Simulation summary

formula; symmetry; case; method; remark; result
monoclinic ClI2Rh; C2/m, No. 12; ultrathin sheet, layer count 2; rVV10; -; ionization energy 5.70 eV
hexagonal N7Nb4Ta2V; P-6m2, No. 187; -; PBEsol; -; formation energy -1.31 eV per atom
trigonal ordered SnS0.5Se1.5; P3m1, No. 156; In incorporated on the Sn sublattice (site 1 of 4), 1-in-12 replacement; rVV10; doubtful: it relaxed to a cell whose proportions differ from the given one's by over 8%; substitution energy 0.27 eV
Sr2CeO4; Pbam; (100) surface, 12.1 Å film; HSE06; -; "mean distance to the nearest neighbour 2.281 Å; distance between the film's outermost nuclei 11.34 Å; shortest distance between two atoms 2.053 Å"
Mg3PtAu2; P4/mmm; -; PBEsol; -; formation energy -0.66 eV per atom
trigonal Co2CuNi2(10-10); P-3m1, No. 164; t_film = 4.3 Å; HSE06; -; work function 4.07 eV
Ag3CuCo2Sn2; R-3m; neutral Co vacancy, 32-atom cell; PBEsol; -; "density of states within about 0.4 eV of the Fermi level 0.615 states/eV per atom; spin polarisation near the Fermi level -10.71 %; largest spin moment on one atom 0.300 μB"
hexagonal GeMnSc(10-10); P-62m, No. 189; t_film = 11.3 Å; HSE06; doubtful; work function 3.28 eV
monoclinic AsMgPSi(0 1 0); Cc, No. 9; t_film = 16.5 Å; PBEsol; -; calculated band gap 0.98 eV
monoclinic GaIn5P4Sb2; Pm, No. 6; Sn incorporated on the In sublattice (site 1 of 5), 1-in-10 replacement; LAK; doubtful: it includes the strain energy of another functional's geometry; substitution energy 1.48 eV
tetragonal GaHf2Zn2; P4/mbm, No. 127; Sn incorporated on the Ga sublattice, 1-in-6 replacement; PBEsol; -; density of states within about 0.4 eV of the Fermi level 0.486 states/eV per atom
fergusonite gadolinium tantalate; C2/c, No. 15; Re incorporated on the Ta sublattice, 1-in-4 replacement; r²SCAN; -; "net spin moment of the cell 30 μB; largest spin moment on one atom 6.945 μB"
monoclinic BiS3Sb2ScTe3; Pm, No. 6; -; HSE06+D3; -; calculated band gap 0.81 eV
tetragonal ordered AlAs0.25Sb0.75; I-42m, No. 121; neutral Sb vacancy (site 3 of 3), 32-atom simulation cell; LDA; doubtful; "net spin moment of the cell 0.266 μB; largest spin moment on one atom 0.069 μB"
monoclinic Cu4La3Pt2(1 1 0); C2/m, No. 12; t_film = 7.9 Å; r²SCAN; -; surface energy 1.22 J/m²
trigonal C5NbSi2Ti2; P3m1, No. 156; neutral antisite C on the Si sublattice (site 1 of 2), 30-atom simulation cell; r2SCAN+SOC; -; density of states within about 0.4 eV of the Fermi level 0.274 states/eV per atom
Mn5Si3-type Si3Y5; -; Co incorporated on the Si sublattice, 1-in-12 replacement; HSE06; doubtful: it includes the strain energy of another functional's geometry; substitution energy 3.19 eV
trigonal MoNb2S8Zr; P3m1, No. 156; neutral S vacancy (site 6 of 8), 36-atom simulation cell; LDA; -; "net spin moment of the cell 0.007 μB; largest spin moment on one atom 0.002 μB"
cubic Li3Nb4O12Sr; Im-3, No. 204; neutral Li vacancy, 40 atoms per supercell, pure elements as reference; r²SCAN; -; formation energy 2.21 eV
triclinic Cu3Pt5; P1, No. 1; Co incorporated on the Pt sublattice (site 4 of 5), 1-in-15 replacement; PBEsol; -; "density of states within about 0.4 eV of the Fermi level 0.911 states/eV per atom; spin polarisation near the Fermi level -11.55 %; net spin moment of the cell 2.699 μB; largest spin moment on one atom 1.881 μB"
Ba2GeO2Te2; P21/m; neutral Ge interstitial, 28-atom cell; r²SCAN; -; "calculated widest gap near the Fermi level 0.509 eV; calculated gap between filled and empty levels 0.218 eV"
tetragonal EuZn11; I4_1/amd, No. 141; Ni incorporated on the Zn sublattice (site 1 of 3), 1-in-22 replacement; PBEsol; -; "density of states within about 0.4 eV of the Fermi level 0.789 states/eV per atom; spin polarisation near the Fermi level 67.87 %; net spin moment of the cell 13.74 μB; largest spin moment on one atom 6.738 μB"
tetragonal CsHgLiTe2; I-4m2, No. 119; Zn incorporated on the Li sublattice, 1-in-5 replacement; HSE06; -; "calculated widest gap near the Fermi level 1.230 eV; calculated gap between filled and empty levels 0.000 eV"
Co2Si; Pnma; Ge substituting for Co (site 1 of 2), 1 in 16; PBEsol; -; substitution energy 1.04 eV